r2SCAN meta-GGA gives an O atom (bonded to 2 Ga and 1 Zn; 3.04 Å from the defect) at an O vacancy with one H 2.9 Å away (charge -1; as H on metal; the missing O was bonded to 3 Ga; the metals nearest to the vacant site are Ga at 1.6 Å, Ga at 1.6 Å, Ga at 2.1 Å, Ga at 3.4 Å and Ga at 3.4 Å) in a-GaZnO (Ga:Zn = 5:1) (remark: not checked against measurements; a learned potential made the glass; metals trap two of the electrons; without the cell's charged background, about 0.2 eV higher per unit of positive charge; with the core hole its sign may differ) an initial-state contribution to the O 1s binding energy shift from the average over O atoms in the defect-free film of -0.02 eV and a change in the atom's initial-state O 1s binding energy on introducing the defect of 0.15 eV. r2SCAN meta-GGA gives an O atom (bonded to 2 In and 1 Ga; 3.84 Å from the defect) at interstitial H (charge -1; as H on metal; nearest metals Ga at 1.5 Å, Ga at 2.2 Å, Ga at 2.6 Å, Ga at 3.2 Å and Ga at 3.3 Å) in a-InGaO (In:Ga = 1:5) (remark: not checked against measurements; a learned potential made the glass; usually not the lowest form at this charge; without the cell's charged background, about 0.2 eV higher per unit of positive charge; with the core hole its sign may differ) an initial-state contribution to the O 1s binding energy shift from the average over O atoms in the defect-free film of -0.85 eV and a change in the atom's initial-state O 1s binding energy on introducing the defect of 0.05 eV. r2SCAN meta-GGA predicts that an O atom (neighbours Ga at 1.85 Å (which has 4 O), In at 2.06 Å (4 O), Zn at 2.06 Å (4 O); 3.37 Å from the defect) at an O vacancy (charge +2; the missing O was bonded to 1 In, 1 Ga and 1 Zn; nearest metals Ga at 2.0 Å, Zn at 2.3 Å, In at 2.8 Å, Ga at 3.1 Å and Zn at 3.1 Å) in a-InGaZnO (In:Ga:Zn = 1:4:1) (remark: not checked against measurements; a learned potential made the glass; includes a lasting rearrangement of the glass; without the cell's charged background, about 0.2 eV higher per unit of positive charge; with the core hole its sign may differ) has an initial-state contribution to the O 1s binding energy shift from the average over O atoms in the defect-free film of 0.41 eV and a change in the atom's initial-state O 1s binding energy on introducing the defect of 0.69 eV. r2SCAN meta-GGA predicts that an O atom (bonded to 1 In, 1 Ga and 1 Zn; 2.66 Å from the defect) at an O vacancy holding one H (charge -1; as H on metal; the missing O was bonded to 1 Ga and 3 Zn; nearest metals Zn at 1.5 Å, Ga at 1.7 Å, Zn at 2.0 Å, Zn at 2.3 Å and Ga at 3.4 Å) in a-InGaZnO (In:Ga:Zn = 1:3:6) (remark: not checked against measurements; a learned potential made the glass; metals trap two of the electrons, and in HSE06 such forms are almost never as stable as charge +1; without the cell's charged background, about 0.2 eV higher per unit of positive charge; with the core hole its sign may differ) has an initial-state contribution to the O 1s binding energy shift from the average over O atoms in the defect-free film of -0.34 eV and a change in the atom's initial-state O 1s binding energy on introducing the defect of -0.10 eV. r2SCAN meta-GGA predicts that an O atom (bonded to 3 Ga; 2.52 Å from the defect) at an O vacancy (charge 0; the missing O was bonded to 3 Ga; nearest metals Ga at 1.6 Å, Ga at 1.8 Å, Ga at 2.1 Å, Ga at 3.1 Å and Ga at 3.3 Å) in Ga2O3 with an amorphous structure (remark: not checked against measurements; a learned potential made the glass; with the core hole its sign may differ) has an initial-state contribution to the O 1s binding energy shift from the average over O atoms in the defect-free film of 0.67 eV and a change in the atom's initial-state O 1s binding energy on introducing the defect of 0.52 eV. r2SCAN meta-GGA predicts that an O atom (bonded to 3 In; 3.32 Å from the defect) at interstitial H (charge -1; as a hydroxyl; nearest metals In at 2.3 Å, Zn at 2.3 Å, Zn at 2.6 Å, In at 2.7 Å and In at 2.8 Å) in a-InGaZnO (In:Ga:Zn = 3:1:1) (remark: not checked against measurements; a learned potential made the glass; it may ionize in a larger cell; metals trap two of the electrons, and in HSE06 such forms are almost never as stable as charge +1; without the cell's charged background, about 0.2 eV higher per unit of positive charge; with the core hole its sign may differ) has an initial-state contribution to the O 1s binding energy shift from the average over O atoms in the defect-free film of -0.58 eV and a change in the atom's initial-state O 1s binding energy on introducing the defect of -0.16 eV. r2SCAN meta-GGA predicts that an O atom (bonded to 1 Ga and 2 Zn; 2.78 Å from the defect) at interstitial H (charge -1; as H on metal; nearest metals Zn at 1.6 Å, Zn at 1.8 Å, Ga at 2.8 Å, Zn at 2.9 Å and Zn at 2.9 Å) in amorphous Ga-Zn oxide (Ga:Zn = 1:1) (remark: not checked against measurements; a learned potential made the glass; usually not the lowest form at this charge; without the cell's charged background, about 0.2 eV higher per unit of positive charge; with the core hole its sign may differ) has an initial-state contribution to the O 1s binding energy shift from the average over O atoms in the defect-free film of -0.36 eV and a change in the atom's initial-state O 1s binding energy on introducing the defect of -0.28 eV. r2SCAN meta-GGA gives an O atom (neighbours Ga at 1.91 Å (which has 3 O), In at 2.20 Å (6 O), In at 2.22 Å (5 O), In at 2.31 Å (6 O); 2.61 Å from the defect) at an O vacancy with one H 3.5 Å away (charge -1; as H on metal; the missing O was bonded to 2 In and 1 Ga; the metals nearest to the vacant site are In at 1.7 Å, In at 1.8 Å, In at 2.1 Å, In at 3.0 Å and In at 3.6 Å) in a-InGaZnO (In:Ga:Zn = 4:1:1) (remark: not checked against measurements; a learned potential made the glass; it may ionize in a larger cell; metals trap two of the electrons, and in HSE06 such forms are almost never as stable as charge +1; without the cell's charged background, about 0.2 eV higher per unit of positive charge; with the core hole its sign may differ) an initial-state contribution to the O 1s binding energy shift from the average over O atoms in the defect-free film of 0.32 eV and a change in the atom's initial-state O 1s binding energy on introducing the defect of 0.38 eV. r2SCAN meta-GGA predicts that an O atom (bonded to 4 In; 3.90 Å from the defect) at an O vacancy (charge 0; the missing O was bonded to 4 In; nearest metals In at 1.7 Å, In at 2.1 Å, In at 2.1 Å, In at 2.3 Å and Ga at 3.3 Å) in a-InGaZnO (In:Ga:Zn = 3:2:1) (remark: not checked against measurements; a learned potential made the glass; with the core hole its sign may differ) has an initial-state contribution to the O 1s binding energy shift from the average over O atoms in the defect-free film of 0.07 eV and a change in the atom's initial-state O 1s binding energy on introducing the defect of 0.07 eV. r2SCAN meta-GGA predicts that an O atom (bonded to 2 In and 1 Ga; 3.76 Å from the defect) at interstitial H (charge -1; as H on metal; nearest metals Ga at 1.8 Å, In at 1.9 Å, In at 3.0 Å, In at 3.6 Å and In at 3.7 Å) in a-InGaO (In:Ga = 1:1) (remark: not checked against measurements; a learned potential made the glass; usually not the lowest form at this charge; includes a lasting rearrangement of the glass; without the cell's charged background, about 0.2 eV higher per unit of positive charge; with the core hole its sign may differ) has an initial-state contribution to the O 1s binding energy shift from the average over O atoms in the defect-free film of -0.69 eV and a change in the atom's initial-state O 1s binding energy on introducing the defect of -0.49 eV. r2SCAN meta-GGA gives an O atom (bonded to 3 In; 3.09 Å from the defect) at interstitial H (charge -1; as H on metal; nearest metals In at 1.9 Å, In at 1.9 Å, In at 2.3 Å, In at 3.0 Å and Zn at 3.6 Å) in a-InZnO (In:Zn = 5:1) (remark: not checked against measurements; a learned potential made the glass; usually not the lowest form at this charge; without the cell's charged background, about 0.2 eV higher per unit of positive charge; with the core hole its sign may differ) an initial-state contribution to the O 1s binding energy shift from the average over O atoms in the defect-free film of -0.37 eV and a change in the atom's initial-state O 1s binding energy on introducing the defect of 0.14 eV. r2SCAN meta-GGA gives an O atom (bonded to 2 In and 2 Zn; 2.38 Å from the defect) at interstitial H (charge -1; as H on metal; nearest metals Zn at 1.6 Å, Zn at 1.9 Å, In at 2.0 Å, Zn at 2.2 Å and In at 3.4 Å) in amorphous In-Ga-Zn oxide (In:Ga:Zn = 5:1:6) (remark: not checked against measurements; a learned potential made the glass; usually not the lowest form at this charge; without the cell's charged background, about 0.2 eV higher per unit of positive charge; with the core hole its sign may differ) an initial-state contribution to the O 1s binding energy shift from the average over O atoms in the defect-free film of -0.10 eV and a change in the atom's initial-state O 1s binding energy on introducing the defect of -0.23 eV. r2SCAN meta-GGA predicts that an O atom (bonded to 2 In and 2 Zn; 3.97 Å from the defect) at an O vacancy (charge +2; the missing O was bonded to 3 In and 1 Zn; nearest metals Zn at 2.1 Å, In at 2.5 Å, In at 2.6 Å, In at 2.8 Å and Zn at 3.1 Å) in a-InGaZnO (In:Ga:Zn = 5:1:3) (remark: not checked against measurements; a learned potential made the glass; includes a lasting rearrangement of the glass; without the cell's charged background, about 0.2 eV higher per unit of positive charge; with the core hole its sign may differ) has an initial-state contribution to the O 1s binding energy shift from the average over O atoms in the defect-free film of 0.11 eV and a change in the atom's initial-state O 1s binding energy on introducing the defect of 0.04 eV. r2SCAN meta-GGA predicts that an O atom (bonded to 1 In, 2 Ga and 1 Zn; 2.95 Å from the defect) at an O vacancy with one H 2.3 Å away (charge -1; as H on metal; the missing O was bonded to 2 In and 1 Zn; the metals nearest to the vacant site are In at 1.6 Å, In at 1.8 Å, Zn at 2.3 Å, Zn at 2.8 Å and Zn at 3.3 Å) in amorphous In-Ga-Zn oxide (In:Ga:Zn = 2:1:2) (remark: not checked against measurements; a learned potential made the glass; metals trap two of the electrons, and in HSE06 such forms are almost never as stable as charge +1; without the cell's charged background, about 0.2 eV higher per unit of positive charge; with the core hole its sign may differ) has an initial-state contribution to the O 1s binding energy shift from the average over O atoms in the defect-free film of 0.53 eV and a change in the atom's initial-state O 1s binding energy on introducing the defect of -0.02 eV. r2SCAN meta-GGA predicts that an O vacancy (charge 0) in amorphous In-Zn oxide (In:Zn = 1:5) (remark: not checked against measurements; a learned potential made the glass; with the core hole its sign may differ; some sites may ionize in a larger cell; some sites include a lasting rearrangement of the glass) has a mean of 24 per-site averages of the initial-state O 1s XPS binding energy shift for oxygen within 4 Å of the defect, with respect to the same atoms in its absence of 0.07 eV, a minimum over 24 defect sites of the mean initial-state O 1s core-level binding-energy shift of O atoms within 4 Å of the defect, relative to the same atoms without the defect of -0.04 eV, a maximum over 24 defect sites of the mean initial-state O 1s core-level binding-energy shift of O atoms within 4 Å of the defect, relative to the same atoms without the defect of 0.23 eV and a 1σ of the initial-state O 1s ΔBE across 24 sites (mean over O within 4 Å of the defect, vs. the same atoms without the defect) of 0.07 eV. r2SCAN meta-GGA predicts that an O atom (bonded to 4 In; 3.57 Å from the defect) at interstitial H (charge -1; as a hydroxyl; nearest metals In at 2.4 Å, In at 2.6 Å, In at 2.8 Å, In at 2.8 Å and In at 3.5 Å) in a-InGaO (In:Ga = 3:1) (remark: not checked against measurements; a learned potential made the glass; it may ionize in a larger cell; metals trap two of the electrons, and in HSE06 such forms are almost never as stable as charge +1; includes a lasting rearrangement of the glass; without the cell's charged background, about 0.2 eV higher per unit of positive charge; with the core hole its sign may differ) has an initial-state contribution to the O 1s binding energy shift from the average over O atoms in the defect-free film of 0.21 eV and a change in the atom's initial-state O 1s binding energy on introducing the defect of -0.06 eV. r2SCAN meta-GGA predicts that an O atom (bonded to 2 In, 1 Ga and 1 Zn; 2.44 Å from the defect) at interstitial H (charge -1; as H on metal; nearest metals Zn at 1.9 Å, In at 1.9 Å, Zn at 2.1 Å, Zn at 2.2 Å and In at 3.4 Å) in amorphous In-Ga-Zn oxide (In:Ga:Zn = 2:1:3) (remark: not checked against measurements; a learned potential made the glass; usually not the lowest form at this charge; includes a lasting rearrangement of the glass; without the cell's charged background, about 0.2 eV higher per unit of positive charge; with the core hole its sign may differ) has an initial-state contribution to the O 1s binding energy shift from the average over O atoms in the defect-free film of 0.29 eV and a change in the atom's initial-state O 1s binding energy on introducing the defect of -0.40 eV. r2SCAN meta-GGA gives an O atom (bonded to 3 In; 3.69 Å from the defect) at an O vacancy (charge +2; the missing O was bonded to 2 In and 1 Ga; nearest metals In at 1.7 Å, Ga at 2.1 Å, In at 2.5 Å, Ga at 2.8 Å and Zn at 3.0 Å) in a-InGaZnO (In:Ga:Zn = 2:3:1) (remark: not checked against measurements; a learned potential made the glass; includes a lasting rearrangement of the glass; without the cell's charged background, about 0.2 eV higher per unit of positive charge; with the core hole its sign may differ) an initial-state contribution to the O 1s binding energy shift from the average over O atoms in the defect-free film of -0.47 eV and a change in the atom's initial-state O 1s binding energy on introducing the defect of -0.07 eV. r2SCAN meta-GGA predicts that an O atom (bonded to 4 Zn; 3.47 Å from the defect) at an O vacancy (charge 0; the missing O was bonded to 3 Zn; nearest metals Zn at 1.5 Å, Zn at 1.7 Å, Zn at 1.7 Å, Zn at 2.9 Å and Zn at 3.2 Å) in amorphous In-Zn oxide (In:Zn = 1:2) (remark: not checked against measurements; a learned potential made the glass; with the core hole its sign may differ) has an initial-state contribution to the O 1s binding energy shift from the average over O atoms in the defect-free film of -0.14 eV and a change in the atom's initial-state O 1s binding energy on introducing the defect of -0.04 eV. r2SCAN meta-GGA predicts that an O atom (bonded to 1 In and 3 Zn; 3.20 Å from the defect) at an O vacancy (charge 0; the missing O was bonded to 4 Zn; nearest metals Zn at 1.6 Å, Zn at 1.7 Å, Zn at 1.8 Å, Zn at 1.8 Å and Ga at 3.5 Å) in amorphous In-Ga-Zn oxide (In:Ga:Zn = 1:1:4) (remark: not checked against measurements; a learned potential made the glass; with the core hole its sign may differ) has an initial-state contribution to the O 1s binding energy shift from the average over O atoms in the defect-free film of -0.07 eV and a change in the atom's initial-state O 1s binding energy on introducing the defect of 0.04 eV. r2SCAN meta-GGA predicts that an O atom (bonded to 3 In and 1 Zn; 3.87 Å from the defect) at an O vacancy holding one H (charge -1; as H on metal; the missing O was bonded to 4 In; nearest metals In at 2.0 Å, In at 2.2 Å, In at 2.3 Å, In at 2.6 Å and Zn at 3.5 Å) in a-InZnO (In:Zn = 2:1) (remark: not checked against measurements; a learned potential made the glass; it may ionize in a larger cell; metals trap two of the electrons, and in HSE06 such forms are almost never as stable as charge +1; without the cell's charged background, about 0.2 eV higher per unit of positive charge; with the core hole its sign may differ) has an initial-state contribution to the O 1s binding energy shift from the average over O atoms in the defect-free film of -0.48 eV and a change in the atom's initial-state O 1s binding energy on introducing the defect of 0.02 eV. r2SCAN meta-GGA gives an O atom (bonded to 4 In; 3.75 Å from the defect) at an O vacancy (charge 0; the missing O was bonded to 3 In; nearest metals In at 1.8 Å, In at 2.0 Å, In at 2.6 Å, In at 3.5 Å and In at 3.8 Å) in In2O3 with an amorphous structure (remark: not checked against measurements; a learned potential made the glass; the structure isn't a minimum in HSE06; with the core hole its sign may differ) an initial-state contribution to the O 1s binding energy shift from the average over O atoms in the defect-free film of 0.18 eV and a change in the atom's initial-state O 1s binding energy on introducing the defect of -0.11 eV. r2SCAN meta-GGA gives an O atom (bonded to 1 In and 2 Ga; 3.53 Å from the defect) at an O vacancy holding one H (charge +1; as H on metal; the missing O was bonded to 1 In and 2 Ga; nearest metals Ga at 1.8 Å, Ga at 1.9 Å, In at 2.1 Å, Ga at 3.0 Å and Ga at 3.3 Å) in a-InGaO (In:Ga = 1:2) (remark: not checked against measurements; a learned potential made the glass; without the cell's charged background, about 0.2 eV higher per unit of positive charge; with the core hole its sign may differ) an initial-state contribution to the O 1s binding energy shift from the average over O atoms in the defect-free film of 0.43 eV and a change in the atom's initial-state O 1s binding energy on introducing the defect of 0.11 eV. r2SCAN meta-GGA gives an O atom (bonded to 3 Ga; 3.11 Å from the defect) at an O vacancy (charge +2; the missing O was bonded to 2 Ga and 1 Zn; nearest metals Zn at 1.9 Å, Ga at 1.9 Å, Ga at 3.0 Å, Zn at 3.3 Å and Ga at 3.5 Å) in amorphous Ga-Zn oxide (Ga:Zn = 2:1) (remark: not checked against measurements; a learned potential made the glass; without the cell's charged background, about 0.2 eV higher per unit of positive charge; with the core hole its sign may differ) an initial-state contribution to the O 1s binding energy shift from the average over O atoms in the defect-free film of 0.31 eV and a change in the atom's initial-state O 1s binding energy on introducing the defect of 0.48 eV.